Calculations on wurtzite AlN with Y on 33.3% of the cation sites (stress-free, one quasi-random Al32Y16N48 cell, uniform polarization reversal through the layered hexagonal structure) with r²SCAN+rVV10 yield a Ps along c (ΔP/2) of 105.6 μC/cm2, an average displacement of the anions with respect to the cations of 1.104 angstrom and a mean effective charge of an anion over its switching displacement of -2.99 e. With LAK on r²SCAN geometries, we obtain for an In atom (neighbours O at 2.06, 2.16, 2.18 and 2.29 Å; nearest metal Zn at 3.00 Å; 2.11 Å from the defect) with the most spin in its sphere at an O vacancy (charge +1; the missing O was bonded to 3 In and 1 Zn; nearest metals Zn at 2.0 Å, In at 2.1 Å, In at 2.6 Å, In at 3.1 Å and Zn at 3.6 Å) in amorphous InGaZnO_x (In/Ga/Zn molar ratio 4/2/3) (remark: not checked against measurements; a learned potential made the glass; it may ionize in a larger cell; the isotropic part lacks core polarization; this form is never the stable one in HSE06) an isotropic hyperfine interaction with the indium-115 nucleus of 2679 MHz, a weakest principal hyperfine coupling to the indium-115 nucleus of 2625 MHz, a ¹¹⁵In A-tensor principal value (middle by absolute value) of 2629 MHz and a largest-magnitude principal value of the ¹¹⁵In hyperfine tensor of 2784 MHz. With ωB97M-V//ωB97X-D3(BJ), we obtain for the gas-phase oxidative addition RhCp + H2 → RhH2Cp (remark: this method missed its lab check on transition metals' reaction enthalpies) a reaction enthalpy ΔHr (298 K) of -105.7 kJ mol⁻¹, a Gibbs free energy change for the reaction at 100 °C and 1 bar of -61.0 kJ mol⁻¹, a Gibbs free energy change for the reaction at 200 °C and 1 bar of -48.6 kJ mol⁻¹, a Gibbs free energy change for the reaction at 300 °C and 1 bar of -36.2 kJ mol⁻¹ and a Gibbs free energy change for the reaction at 400 °C and 1 bar of -23.7 kJ mol⁻¹. Calculations on F-43m InAs containing 6.6×10²⁰ cm⁻³ of Ge_In defects (3.7% of In sites) (periodic array of neutral dopants, at the undoped r2SCAN+rVV10 lattice, no spin-orbit coupling) with r2SCAN (remark: not checked against measurements; the sampled k-points may miss some valleys) yield a Fermi level relative to the conduction band minimum of the undoped host at the same electron concentration with a jellium background of 1.343 eV.